Relaxed structures from a DFT study of these cases:
- the sublimation Cu3(C4H2F3N2)3(s) → Cu3(C4H2F3N2)3(g) (C4H2F3N2 has SMILES FC(F)(F)c1cc[n-]n1); molecular crystal
- the sublimation 1/3 Cu3(C4H2F3N2)3(s) → CuC4F3H2N2(g) (C4H2F3N2 has SMILES FC(F)(F)c1cc[n-]n1); molecular crystal
- solid Cu3(C4H2F3N2)3 (C4H2F3N2 has SMILES FC(F)(F)c1cc[n-]n1); molecular crystal
- gaseous Cu3(C4H2F3N2)3 (C4H2F3N2 has SMILES FC(F)(F)c1cc[n-]n1)
- gaseous CuC4F3H2N2, the monomer of Cu3(C4H2F3N2)3 (C4H2F3N2 has SMILES FC(F)(F)c1cc[n-]n1)

They can include metastable forms, forms that only their symmetry keeps from distorting, and reference structures, such as a clean host or a free molecule. Many lattices were held, and may come from another functional.

The crystal (Cu3(C4H2F3N2)3), relaxed in rev-vdW-DF2 with the lattice free:
{"group": "P2_1/c", "cell": {"a": 14.966, "b": 17.86, "c": 13.06, "beta": 100.99}, "sites": [["C", "4e", 0.0044, 0.64, 0.739], ["C", "4e", 0.0277, 0.6284, 0.6345], ["C", "4e", 0.0458, 0.1831, 0.6246], ["C", "4e", 0.0498, 0.1962, 0.7306], ["C", "4e", 0.0922, 0.5751, 0.2628], ["C", "4e", 0.1509, 0.5354, 0.3395], ["C", "4e", 0.1675, 0.1161, 0.164], ["C", "4e", 0.1915, 0.0169, 0.7834], ["C", "4e", 0.1974, 0.1277, 0.2782], ["C", "4e", 0.2015, 0.7457, 0.426], ["C", "4e", 0.2343, 0.7052, 0.1163], ["C", "4e", 0.236, 0.6997, 0.01], ["C", "4e", 0.2424, 0.1894, 0.3296], ["C", "4e", 0.2458, 0.1745, 0.4351], ["C", "4e", 0.2649, 0.0711, 0.8235], ["C", "4e", 0.2816, 0.6422, 0.1602], ["C", "4e", 0.33, 0.5917, 0.6545], ["C", "4e", 0.3703, 0.546, 0.5898], ["C", "4e", 0.4042, 0.0143, 0.1532], ["C", "4e", 0.4508, 0.0825, 0.1254], ["C", "4e", 0.4578, 0.1292, 0.6673], ["C", "4e", 0.481, 0.1805, 0.5213], ["C", "4e", 0.4903, 0.1942, 0.6281], ["C", "4e", 0.4972, 0.2335, 0.4391], ["Cu", "4e", 0.0461, 0.5794, 0.0348], ["Cu", "4e", 0.1124, 0.5114, 0.8357], ["Cu", "4e", 0.187, 0.056, 0.5624], ["Cu", "4e", 0.3062, 0.5951, 0.8704], ["Cu", "4e", 0.3713, 0.5113, 0.0863], ["Cu", "4e", 0.4188, 0.0582, 0.3737], ["F", "4e", 0.0036, 0.0624, 0.9115], ["F", "4e", 0.0076, 0.1849, 0.9312], ["F", "4e", 0.0744, 0.1216, 0.1343], ["F", "4e", 0.1204, 0.6278, 0.6386], ["F", "4e", 0.1242, 0.711, 0.4419], ["F", "4e", 0.1824, 0.7215, 0.8293], ["F", "4e", 0.1903, 0.0476, 0.1307], ["F", "4e", 0.2037, 0.1693, 0.1089], ["F", "4e", 0.2585, 0.098, 0.9191], ["F", "4e", 0.2628, 0.6894, 0.4184], ["F", "4e", 0.2655, 0.1313, 0.7583], ["F", "4e", 0.3501, 0.0388, 0.8333], ["F", "4e", 0.4018, 0.1465, 0.134], ["F", "4e", 0.4229, 0.2216, 0.9036], ["F", "4e", 0.4324, 0.7193, 0.5248], ["F", "4e", 0.4652, 0.0791, 0.026], ["F", "4e", 0.4654, 0.5938, 0.311], ["F", "4e", 0.4838, 0.6981, 0.1472], ["H", "4e", 0.0464, 0.621, 0.2707], ["H", "4e", 0.0768, 0.2138, 0.5686], ["H", "4e", 0.0868, 0.2396, 0.7792], ["H", "4e", 0.1614, 0.5423, 0.4235], ["H", "4e", 0.2019, 0.7481, 0.1554], ["H", "4e", 0.269, 0.2377, 0.2951], ["H", "4e", 0.2755, 0.2072, 0.5034], ["H", "4e", 0.2958, 0.6452, 0.638], ["H", "4e", 0.2964, 0.6237, 0.2409], ["H", "4e", 0.3749, 0.555, 0.5088], ["H", "4e", 0.4529, 0.1149, 0.747], ["H", "4e", 0.4835, 0.7442, 0.8294], ["N", "4e", 0.0078, 0.623, 0.9055], ["N", "4e", 0.0392, 0.596, 0.8212], ["N", "4e", 0.0977, 0.5477, 0.1676], ["N", "4e", 0.1597, 0.009, 0.6797], ["N", "4e", 0.1753, 0.0785, 0.3482], ["N", "4e", 0.2056, 0.1078, 0.4455], ["N", "4e", 0.2812, 0.637, 0.9912], ["N", "4e", 0.3094, 0.6017, 0.0846], ["N", "4e", 0.3391, 0.5602, 0.75], ["N", "4e", 0.3855, 0.0056, 0.25], ["N", "4e", 0.4311, 0.0799, 0.5886], ["N", "4e", 0.4457, 0.1113, 0.4977]]}

A free molecule (12 C, 3 Cu, 9 F, 6 H and 6 N atoms), relaxed in rev-vdW-DF2:
36
pbc="F F F"
H -4.896 -0.699 -3.754
H 2.608 5.101 -0.748
H 1.269 -3.906 3.355
H -3.254 1.518 -3.643
H 0.404 4.3 -2.207
H -0.838 -3.934 1.566
F -3.021 -3.72 -2.149
F -4.111 -2.893 -0.439
F -5.111 -3.08 -2.393
F 4.029 4.121 1.383
F 2.906 2.512 2.387
F 4.326 2.024 0.79
F 3.654 -0.789 2.273
F 2.372 -0.265 3.972
F 3.364 -2.227 3.918
Cu -0.838 1.462 -1.579
Cu -1.262 -1.401 -0.264
Cu 1.152 0.452 0.726
C -4.031 -0.528 -3.125
C 2.055 4.171 -0.685
C 0.965 -3.138 2.654
C -3.207 0.594 -3.075
C 0.944 3.774 -1.425
C -0.1 -3.161 1.755
C -3.492 -1.391 -2.172
C 2.299 3.096 0.169
C 1.562 -1.895 2.448
N -2.238 0.407 -2.151
N 0.554 2.54 -1.034
N -0.131 -2.002 1.06
N -2.411 -0.826 -1.587
N 1.395 2.114 -0.044
N 0.899 -1.211 1.487
C -3.934 -2.759 -1.792
C 3.383 2.939 1.178
C 2.732 -1.298 3.147

A free molecule (12 C, 3 Cu, 9 F, 6 H and 6 N atoms), relaxed in rev-vdW-DF2:
36
pbc="F F F"
H -4.891 -0.71 -3.76
H 2.614 5.099 -0.755
H 1.273 -3.913 3.343
H -3.27 1.522 -3.638
H 0.377 4.321 -2.177
H -0.818 -3.946 1.534
F -2.971 -3.711 -2.079
F -4.167 -2.874 -0.447
F -5.057 -3.116 -2.448
F 4.095 4.082 1.319
F 2.941 2.533 2.379
F 4.304 1.966 0.758
F 3.645 -0.777 2.308
F 2.337 -0.258 3.988
F 3.337 -2.216 3.95
Cu -0.858 1.479 -1.562
Cu -1.255 -1.398 -0.271
Cu 1.146 0.46 0.735
C -4.029 -0.533 -3.127
C 2.053 4.174 -0.684
C 0.968 -3.142 2.644
C -3.216 0.597 -3.071
C 0.925 3.789 -1.405
C -0.088 -3.168 1.735
C -3.484 -1.394 -2.175
C 2.303 3.095 0.163
C 1.556 -1.893 2.453
N -2.248 0.417 -2.144
N 0.531 2.557 -1.011
N -0.123 -2.004 1.049
N -2.41 -0.819 -1.586
N 1.386 2.121 -0.037
N 0.896 -1.207 1.491
C -3.92 -2.762 -1.791
C 3.403 2.92 1.15
C 2.713 -1.29 3.168

A free molecule (4 C, 1 Cu, 3 F, 2 H and 2 N atoms), relaxed in rev-vdW-DF2:
12
pbc="F F F"
H 0.235 -0.142 -2.09
H 2.152 1.554 -1.042
F -1.141 -2.413 0.643
F -2.515 -0.73 0.922
F -2.006 -1.411 -1.11
Cu 2.068 2.021 2.059
N 0.128 0.318 1.203
C 0.391 0.15 -1.057
C 1.358 1.002 -0.548
C -0.345 -0.241 0.078
N 1.17 1.077 0.803
C -1.493 -1.185 0.14

A free molecule (4 C, 1 Cu, 3 F, 2 H and 2 N atoms), relaxed in rev-vdW-DF2:
12
pbc="F F F"
H -1.995 -0.587 0.355
H -1.314 1.492 2.046
F 0.693 -0.688 -2.586
F 1.383 -2.13 -1.091
F -0.754 -2.023 -1.603
Cu 1.603 2.616 1.783
N 1.105 0.58 0.049
C -1.053 -0.057 0.431
C -0.727 0.985 1.286
C 0.125 -0.263 -0.312
N 0.568 1.338 1.029
C 0.366 -1.263 -1.387
